Simulation summary

Task: estimate the PBE0-D3(BJ)/SMD//B3LYP-D4 result for the aqueous cleavage of the Ge-H bond of GeH(GeH3)2-H (a cluster model of germanium) by water (2 further explicit waters, in pure water, direct path with no adduct) (remark: this method missed its lab check; the change with temperature is unreliable; ωB97M-V's barriers for Ge and SiGe are far above those from measured etch rates).
Answer: common logarithm of the transition-state theory (TST) rate per bond per second in pure water at 80 °C -19.5 and common logarithm of the transition-state theory (TST) rate per bond per second in pure water at 160 °C -15.1

Q: What does DLPNO-CCSD(T)/CBS//B3LYP-D4 plus ωB97M-V/SMD solvation give for the breaking of the Si-O bond in a cluster model of SiO2, Si(OH)2F-OSiH3, on reaction with OH⁻ in the aqueous phase (plus 3 explicit H2O, etchant conc. 1 M, proceeding associatively) (remark: this method missed its lab check; the change with temperature is unreliable)?
A: The log10 k (Eyring, per bond, k in s⁻¹, 80 °C, 1 M etchant) is 3.9.

Q: What does LC-ωPBE-D3(BJ)/SMD//B3LYP-D4 give for the cleavage of the B–O bond in the [BF2(OH)-OH]⁻ anion by aqueous HF (dissociative mechanism, 3 additional explicit waters, etchant concentration 1 mol/L) (remark: this method missed its lab check; the change with temperature is unreliable; rough, as its top isn't a saddle)?
A: The log10 k (Eyring, per bond, k in s⁻¹, 80 °C, 1 M etchant) is 1.5.

Task: estimate the LC-ωPBE-D3(BJ)/SMD//B3LYP-D4 result for Si–N bond cleavage by aqueous NH2O⁻ in the silicon nitride cluster model Si(NH2)3-NH2 (plus 3 explicit H2O, etchant conc. 1 M, proceeding associatively) (remark: this method missed its lab check; the change with temperature is unreliable; ωB97M-V's Si-N barriers are far below those from measured etch rates).
Answer: log10 k (Eyring, per bond, k in s⁻¹, 80 °C, 1 M etchant) 2.7